Computed values

## Fe3Co2Ga3 (space group R3m, rhombohedral), pressurized to 3 GPa
PBEsol+DMFT results
max. long-lived d moment (PM state): 2.372 μ_B
largest instantaneous d-shell magnetic moment: 2.639 μ_B

## ordered ScZr0.5Ti0.5Co2 (space group P4/mmm, tetragonal), +2.4% (100) biaxial strain
PBEsol+DMFT results
max. long-lived d moment (PM state): 0.436 μ_B
largest instantaneous d-shell magnetic moment: 1.628 μ_B
quasi-particle mass in units of the bare band mass: 1.731

## Ru2Sb3 (space group R-3c, rhombohedral)
PBEsol+DMFT results
max. long-lived d moment (PM state): 0.084 μ_B
largest instantaneous d-shell magnetic moment: 1.423 μ_B
quasi-particle mass in units of the bare band mass: 1.116

## Zr2MoC2 (space group P4/mbm, tetragonal)
PBEsol+DMFT results
max. long-lived d moment (PM state): 0.064 μ_B
largest instantaneous d-shell magnetic moment: 1.707 μ_B
quasi-particle mass in units of the bare band mass: 1.046

## Co3CuPtNi3 (space group Fmmm, orthorhombic)
PBEsol+DMFT results
max. long-lived d moment (PM state): 1.399 μ_B
largest instantaneous d-shell magnetic moment: 1.792 μ_B
quasi-particle mass in units of the bare band mass: 3.357

## W3Co2Al3 (space group P-62m, hexagonal), -2.4% (11-20) biaxial strain
PBEsol+DMFT results
max. long-lived d moment (PM state): 0.135 μ_B
largest instantaneous d-shell magnetic moment: 1.453 μ_B
quasi-particle mass in units of the bare band mass: 1.110

## Ru2BiO6 (space group P-31m, trigonal), +1% (0001) biaxial strain
PBEsol+DMFT results
max. long-lived d moment (PM state): 1.469 μ_B
largest instantaneous d-shell magnetic moment: 2.050 μ_B
quasi-particle mass in units of the bare band mass: 3.111

## TiVIr6 (space group P-6m2, hexagonal), pressurized to 10 GPa
PBEsol+DMFT results
max. long-lived d moment (PM state): 0.105 μ_B
largest instantaneous d-shell magnetic moment: 1.818 μ_B
quasi-particle mass in units of the bare band mass: 1.041

## BaSrMnZn2As2O2 (space group I4mm, tetragonal), +0.5% (001) biaxial strain
PBEsol+DMFT results
max. long-lived d moment (PM state): 4.668 μ_B
largest instantaneous d-shell magnetic moment: 4.700 μ_B

## Sc2HfPd (space group P4/mmm)
PBEsol+DMFT results
max. long-lived d moment (PM state): 0.015 μ_B
largest instantaneous d-shell magnetic moment: 0.736 μ_B
quasi-particle mass in units of the bare band mass: 1.001

## RuFeNi4 (space group Pmmm, orthorhombic)
PBEsol+DMFT results
max. long-lived d moment (PM state): 2.382 μ_B
largest instantaneous d-shell magnetic moment: 2.668 μ_B

## SrCuO2 (space group Cmcm), at 5 GPa
PBEsol+DMFT results
max. long-lived d moment (PM state): 0.791 μ_B
largest instantaneous d-shell magnetic moment: 0.920 μ_B

## YMn2SnSi (space group I4mm, tetragonal), uniaxial strain ∥ [110]: +2%
PBEsol+DMFT results
max. long-lived d moment (PM state): 2.364 μ_B
largest instantaneous d-shell magnetic moment: 2.873 μ_B

## La2MnIr2 (space group C2/m, monoclinic)
PBEsol+DMFT results
max. long-lived d moment (PM state): 3.564 μ_B
largest instantaneous d-shell magnetic moment: 3.725 μ_B

## AuAlTiSe4 (space group I-4, tetragonal)
PBEsol+DMFT results
max. long-lived d moment (PM state): 0.036 μ_B
largest instantaneous d-shell magnetic moment: 1.491 μ_B

## SrCu3Ge4O12 (space group Im-3), -1% biaxial strain in the (001) plane
PBEsol+DMFT results
max. long-lived d moment (PM state): 0.870 μ_B
largest instantaneous d-shell magnetic moment: 0.944 μ_B

## Co2Pd3Pt4 (space group C2/m), on the lattice of Co2Pd3Ni4
PBEsol+DMFT results
max. long-lived d moment (PM state): 1.097 μ_B
largest instantaneous d-shell magnetic moment: 1.692 μ_B
quasi-particle mass in units of the bare band mass: 1.887

## Mo6Co7 (space group R-3m), +1.6% uniaxial strain along [0001]
PBEsol+DMFT results
max. long-lived d moment (PM state): 0.504 μ_B
largest instantaneous d-shell magnetic moment: 1.804 μ_B
quasi-particle mass in units of the bare band mass: 1.429

## Cr3Co (space group Pm-3n, cubic), uniaxial strain ∥ [001]: +1.6%
PBEsol+DMFT results
max. long-lived d moment (PM state): 0.367 μ_B
largest instantaneous d-shell magnetic moment: 2.012 μ_B
quasi-particle mass in units of the bare band mass: 1.482

## ZrMo2Se4Te2 (space group P3m1, trigonal)
PBEsol+DMFT results
max. long-lived d moment (PM state): 0.392 μ_B
largest instantaneous d-shell magnetic moment: 1.911 μ_B
quasi-particle mass in units of the bare band mass: 1.134

## Co3AgAu3 (space group I4mm, tetragonal)
PBEsol+DMFT results
max. long-lived d moment (PM state): 1.275 μ_B
largest instantaneous d-shell magnetic moment: 1.754 μ_B
quasi-particle mass in units of the bare band mass: 3.975

## PtMo2Se2Te4 (space group P-6m2, hexagonal)
PBEsol+DMFT results
max. long-lived d moment (PM state): 0.000 μ_B
largest instantaneous d-shell magnetic moment: 1.789 μ_B
quasi-particle mass in units of the bare band mass: 1.012

## HgFe (space group P4/mmm, tetragonal)
PBEsol+DMFT results
remark: not the ground state
max. long-lived d moment (PM state): 2.393 μ_B
largest instantaneous d-shell magnetic moment: 2.596 μ_B

## MoAl2 (space group I4/mmm, tetragonal)
PBEsol+DMFT results
max. long-lived d moment (PM state): 0.311 μ_B
largest instantaneous d-shell magnetic moment: 1.787 μ_B
quasi-particle mass in units of the bare band mass: 1.165